an isolated pair of neutral Ta and Bi atoms, lowest electronic state found, head-on collision, by centre-of-mass energy | scalar-relativistic PBE0 (remark: not checked against measurements) | r$_{min}$ at 300 eV: 1.036 angstrom | r$_{min}$ at 1000 eV: 0.786 angstrom | r$_{min}$ at 3000 eV: 0.592 angstrom
an isolated pair of neutral Cr and Cu atoms, lowest electronic state found, head-on collision, by centre-of-mass energy | scalar-relativistic r²SCAN (remark: not checked against measurements) | r$_{min}$ at 1000 eV: 0.520 angstrom | r$_{min}$ at 3000 eV: 0.3647 angstrom
an isolated pair of neutral Sr and Bi atoms, lowest electronic state found, head-on collision, by centre-of-mass energy | scalar-relativistic LDA (remark: not checked against measurements; lacks spin-orbit coupling, which matters here) | r$_{min}$ at 1 eV: 2.282 angstrom | r$_{min}$ at 3 eV: 2.129 angstrom | r$_{min}$ at 10 eV: 1.877 angstrom | r$_{min}$ at 30 eV: 1.594 angstrom | r$_{min}$ at 100 eV: 1.271 angstrom
an isolated pair of neutral H and Kr atoms, lowest electronic state found, head-on collision, by centre-of-mass energy | scalar-relativistic ωB97M-V (remark: not checked against measurements) | r$_{min}$ at 1000 eV: 0.1728 angstrom | r$_{min}$ at 3000 eV: 0.0903 angstrom
isolated P⁰–W⁰ atom pair, lowest electronic state found, head-on collision, vs. center-of-mass energy | scalar-relativistic PBE0 (remark: not checked against measurements) | r$_{min}$ at 1000 eV: 0.571 angstrom | r$_{min}$ at 3000 eV: 0.4022 angstrom
isolated B⁰–Ti⁰ atom pair, lowest electronic state found, head-on collision, vs. center-of-mass energy | scalar-relativistic r²SCAN (remark: not checked against measurements; r2SCAN's free Ti atom has a configuration that isn't the lowest in CCSD(T)) | r$_{min}$ at 1 eV: 1.374 angstrom | r$_{min}$ at 3 eV: 1.278 angstrom | r$_{min}$ at 10 eV: 1.103 angstrom | r$_{min}$ at 30 eV: 0.912 angstrom | r$_{min}$ at 100 eV: 0.699 angstrom
isolated Fe⁰–Ba⁰ atom pair, lowest electronic state found, head-on collision, vs. center-of-mass energy | scalar-relativistic r²SCAN (remark: not checked against measurements) | r$_{min}$ at 1 eV: 1.820 angstrom | r$_{min}$ at 3 eV: 1.711 angstrom | r$_{min}$ at 10 eV: 1.533 angstrom | r$_{min}$ at 30 eV: 1.321 angstrom | r$_{min}$ at 100 eV: 1.074 angstrom | r$_{min}$ at 300 eV: 0.857 angstrom
an isolated pair of neutral Sc and Rb atoms, lowest electronic state found, head-on collision, by centre-of-mass energy | scalar-relativistic CCSD(T) (remark: not checked against measurements) | r$_{min}$ at 1 eV: 2.601 angstrom | r$_{min}$ at 3 eV: 2.142 angstrom | r$_{min}$ at 10 eV: 1.755 angstrom | r$_{min}$ at 30 eV: 1.426 angstrom | r$_{min}$ at 100 eV: 1.086 angstrom | r$_{min}$ at 300 eV: 0.816 angstrom
an isolated pair of neutral V and Hf atoms, lowest electronic state found, head-on collision, by centre-of-mass energy | scalar-relativistic Hartree-Fock (remark: not checked against measurements; lacks spin-orbit coupling, which matters here) | r$_{min}$ at 10 eV: 1.613 angstrom | r$_{min}$ at 30 eV: 1.333 angstrom | r$_{min}$ at 100 eV: 1.061 angstrom
isolated neutral B–B atom pair, lowest electronic state found, head-on collision, vs. center-of-mass energy | scalar-relativistic ωB97M-V (remark: not checked against measurements) | r$_{min}$ at 1000 eV: 0.1622 angstrom | r$_{min}$ at 3000 eV: 0.0777 angstrom
isolated O⁰–Mo⁰ atom pair, lowest electronic state found, head-on collision, vs. center-of-mass energy | scalar-relativistic r²SCAN (remark: not checked against measurements) | r$_{min}$ at 1000 eV: 0.4371 angstrom | r$_{min}$ at 3000 eV: 0.2853 angstrom
an isolated pair of neutral H and Mo atoms, lowest electronic state found, head-on collision, by centre-of-mass energy | scalar-relativistic Hartree-Fock (remark: not checked against measurements) | r$_{min}$ at 1 eV: 1.297 angstrom | r$_{min}$ at 3 eV: 1.178 angstrom | r$_{min}$ at 10 eV: 0.971 angstrom | r$_{min}$ at 30 eV: 0.748 angstrom | r$_{min}$ at 100 eV: 0.522 angstrom | r$_{min}$ at 300 eV: 0.3393 angstrom
isolated B⁰–Rb⁰ atom pair, lowest electronic state found, head-on collision, vs. center-of-mass energy | scalar-relativistic ωB97M-V (remark: not checked against measurements) | r$_{min}$ at 1000 eV: 0.3689 angstrom | r$_{min}$ at 3000 eV: 0.221 angstrom
isolated C⁰–Zr⁰ atom pair, lowest electronic state found, head-on collision, vs. center-of-mass energy | scalar-relativistic ωB97M-V (remark: not checked against measurements) | r$_{min}$ at 1 eV: 1.319 angstrom | r$_{min}$ at 3 eV: 1.276 angstrom | r$_{min}$ at 10 eV: 1.173 angstrom | r$_{min}$ at 30 eV: 1.023 angstrom | r$_{min}$ at 100 eV: 0.813 angstrom | r$_{min}$ at 300 eV: 0.604 angstrom
an isolated pair of neutral Li and Re atoms, lowest electronic state found, head-on collision, by centre-of-mass energy | scalar-relativistic ωB97M-V (remark: not checked against measurements) | r$_{min}$ at 300 eV: 0.535 angstrom | r$_{min}$ at 1000 eV: 0.3503 angstrom | r$_{min}$ at 3000 eV: 0.2198 angstrom
isolated Cl⁰–Hf⁰ atom pair, lowest electronic state found, head-on collision, vs. center-of-mass energy | scalar-relativistic ωB97M-V (remark: not checked against measurements) | r$_{min}$ at 300 eV: 0.820 angstrom | r$_{min}$ at 1000 eV: 0.583 angstrom | r$_{min}$ at 3000 eV: 0.4138 angstrom